Within r²SCAN+rVV10, the reaction Zn-O + H2 → Zn-H + H-O of one molecule with one Zn-O bond in non-crystalline InGaZnO4 (at one 2.05 Å bond picked for a low transition state, with the attacked Zn bonded to 4 O, and the leaving O to 2 Ga and 2 Zn at angles of 99°, 113° and 126° to the bond, in the product) (remark: a learned potential made the glass; other bonds change too; reducing the cations instead may be far more favourable) is found to have a Bader charge of the attacked Zn of 1.10 e, a Bader charge of the leaving O of -1.30 e, a Bader charge of the molecule's attacking H of -0.36 e and a Bader charge of the transferred H of 0.59 e.